First-principles data

Q: What does r²SCAN + SOC give for orthorhombic Y3WB7 (space group Cmcm) (remark: The undoped crystal's own electrons and holes change the coefficient by 10 μV/K or more up to 10²¹ per cm³ at 300 K, up to 10²¹ at 600 K and up to 10²¹ at 900 K, and the second set's often at heavier doping and lower temperature too. Those values, of which some even have their sign reversed, hang on the overlap, and on giving electrons and holes the same relaxation time. r2SCAN can close a real gap. HSE06 gives these bands no gap)?
A: The number density of carriers of each sign without doping at 300 K is 2.8e+20 per cm³, the number density of carriers of each sign without doping at 600 K is 4.6e+20 per cm³ and the number density of carriers of each sign without doping at 900 K is 7.4e+20 per cm³.

Task: estimate the r²SCAN + SOC result for orthorhombic Ca5Al2P6 (space group Pbam) (remark: The undoped crystal's own electrons and holes change the coefficient by 10 μV/K or more up to 10¹⁹ per cm³ at 900 K, and the second set's often at heavier doping and lower temperature too. Those values hang on the gap, and on giving electrons and holes the same relaxation time. r2SCAN usually makes a gap too narrow. HSE06 gives these bands a gap of 1.19 eV).
Answer: number density of carriers of each sign without doping at 600 K 5.2e+16 per cm³ and number density of carriers of each sign without doping at 900 K 1.2e+18 per cm³

Task: estimate the HSE06 + SOC result for orthorhombic GST124 (space group Pbam).
Answer: number density of carriers of each sign without doping at 300 K 1.6e+16 per cm³, number density of carriers of each sign without doping at 600 K 1.9e+18 per cm³ and number density of carriers of each sign without doping at 900 K 1.3e+19 per cm³

Task: estimate the r²SCAN + SOC result for rock-salt GeSe (space group Fm-3m) (remark: The undoped crystal's own electrons and holes change the coefficient by 10 μV/K or more up to 10¹⁸ per cm³ at 300 K, up to 10¹⁹ at 600 K and up to 10¹⁹ at 900 K, and the second set's often at heavier doping and lower temperature too. Those values hang on the gap, and on giving electrons and holes the same relaxation time. r2SCAN usually makes a gap too narrow. HSE06 gives these bands a gap of 0.14 eV).
Answer: number density of carriers of each sign without doping at 300 K 1e+18 per cm³, number density of carriers of each sign without doping at 600 K 5.7e+18 per cm³ and number density of carriers of each sign without doping at 900 K 1.7e+19 per cm³

Task: estimate the r²SCAN + SOC result for monoclinic Ag2CdGeTeSe3 (space group Cm) (remark: The undoped crystal's own electrons and holes change the coefficient by 10 μV/K or more up to 10¹⁸ per cm³ at 300 K, up to 10¹⁹ at 600 K and up to 10²⁰ at 900 K, and the second set's often at heavier doping and lower temperature too. Those values, of which some even have their sign reversed, hang on the gap, and on giving electrons and holes the same relaxation time. r2SCAN usually makes a gap too narrow. HSE06 gives these bands a gap of 0.65 eV).
Answer: number density of carriers of each sign without doping at 300 K 9.7e+16 per cm³, number density of carriers of each sign without doping at 600 K 1.8e+18 per cm³ and number density of carriers of each sign without doping at 900 K 7.3e+18 per cm³

Task: estimate the r²SCAN + SOC result for tetragonal SrAlGeF (space group P4/nmm) (remark: The undoped crystal's own electrons and holes change the coefficient by 10 μV/K or more up to 10²⁰ per cm³ at 300 K, up to 10²⁰ at 600 K and up to 10²¹ at 900 K, and the second set's often at heavier doping and lower temperature too. Those values hang on the overlap, and on giving electrons and holes the same relaxation time. r2SCAN can close a real gap. HSE06 gives these bands no gap).
Answer: number density of carriers of each sign without doping at 300 K 6.5e+19 per cm³, number density of carriers of each sign without doping at 600 K 1.1e+20 per cm³ and number density of carriers of each sign without doping at 900 K 1.6e+20 per cm³

Q: What does r²SCAN + SOC give for rhombohedral aluminum monoxycarbide (space group R-3m) (remark: The undoped crystal's own electrons and holes change the coefficient by 10 μV/K or more up to 10¹⁸ per cm³ at 900 K, and the second set's often at heavier doping and lower temperature too. Those values hang on the gap, and on giving electrons and holes the same relaxation time. r2SCAN usually makes a gap too narrow. HSE06 gives these bands a gap of 1.76 eV)?
A: The number density of carriers of each sign without doping at 900 K is 4.4e+16 per cm³.

Q: What does HSE06 + SOC give for HgCdTe2 (space group P-4m2)?
A: The number density of carriers of each sign without doping at 300 K is 3.1e+14 per cm³, the number density of carriers of each sign without doping at 600 K is 7.6e+16 per cm³ and the number density of carriers of each sign without doping at 900 K is 6.4e+17 per cm³.

Q: What does r²SCAN + SOC give for orthorhombic SrCaMgSbP (space group Cmc21) (remark: The undoped crystal's own electrons and holes change the coefficient by 10 μV/K or more up to 10¹⁸ per cm³ at 900 K, and the second set's often at heavier doping and lower temperature too. Those values hang on the gap, and on giving electrons and holes the same relaxation time. r2SCAN usually makes a gap too narrow. HSE06 gives these bands a gap of 1.39 eV)?
A: The number density of carriers of each sign without doping at 600 K is 6.3e+14 per cm³ and the number density of carriers of each sign without doping at 900 K is 5.6e+16 per cm³.

Task: estimate the r²SCAN + SOC result for hexagonal YbCdGe (space group P-62m) (remark: The undoped crystal's own electrons and holes change the coefficient by 10 μV/K or more up to 10²¹ per cm³ at 300 K, up to 10²¹ at 600 K and up to 10²¹ at 900 K, and the second set's often at heavier doping and lower temperature too. Those values, of which some even have their sign reversed, hang on the overlap, and on giving electrons and holes the same relaxation time. r2SCAN can close a real gap).
Answer: number density of carriers of each sign without doping at 300 K 2.7e+20 per cm³, number density of carriers of each sign without doping at 600 K 1.1e+21 per cm³ and number density of carriers of each sign without doping at 900 K 2.3e+21 per cm³

Task: estimate the r²SCAN + SOC result for monoclinic AsSe2 (space group C2/m) (remark: The undoped crystal's own electrons and holes change the coefficient by 10 μV/K or more up to 10¹⁹ per cm³ at 900 K, and the second set's often at heavier doping and lower temperature too. Those values hang on the gap, and on giving electrons and holes the same relaxation time. r2SCAN usually makes a gap too narrow. HSE06 gives these bands a gap of 1.08 eV).
Answer: number density of carriers of each sign without doping at 600 K 5.7e+16 per cm³ and number density of carriers of each sign without doping at 900 K 1.3e+18 per cm³

Task: estimate the r²SCAN + SOC result for β-BaZn2P2 (remark: The undoped crystal's own electrons and holes change the coefficient by 10 μV/K or more up to 10¹⁸ per cm³ at 300 K, up to 10¹⁹ at 600 K and up to 10²⁰ at 900 K, and the second set's often at heavier doping and lower temperature too. Those values, of which some even have their sign reversed, hang on the gap, and on giving electrons and holes the same relaxation time. r2SCAN usually makes a gap too narrow. HSE06 gives these bands a gap of 0.53 eV).
Answer: number density of carriers of each sign without doping at 300 K 5.5e+17 per cm³, number density of carriers of each sign without doping at 600 K 5.8e+18 per cm³ and number density of carriers of each sign without doping at 900 K 1.8e+19 per cm³

Task: estimate the r²SCAN + SOC result for tetragonal ordered Mg0.25Hg0.25Cd0.5Se (space group I-42m) (remark: The undoped crystal's own electrons and holes change the coefficient by 10 μV/K or more up to 10¹⁸ per cm³ at 900 K, and the second set's often at heavier doping and lower temperature too. Those values hang on the gap, and on giving electrons and holes the same relaxation time. r2SCAN usually makes a gap too narrow. HSE06 gives these bands a gap of 1.50 eV).
Answer: number density of carriers of each sign without doping at 600 K 6.7e+14 per cm³ and number density of carriers of each sign without doping at 900 K 4.2e+16 per cm³

Q: What does HSE06 + SOC give for trigonal ordered W0.75Mo0.25SeS (space group P3m1)?
A: The number density of carriers of each sign without doping at 600 K is 4.8e+15 per cm³ and the number density of carriers of each sign without doping at 900 K is 1.9e+17 per cm³.

Task: estimate the HSE06 + SOC result for Y3Ag3TiS8 (space group R-3m).
Answer: number density of carriers of each sign without doping at 900 K 1.5e+16 per cm³

Task: estimate the HSE result for cubic terbium nitride (space group Fm-3m).
Answer: number density of carriers of each sign without doping at 600 K 2.5e+16 per cm³ and number density of carriers of each sign without doping at 900 K 6.4e+17 per cm³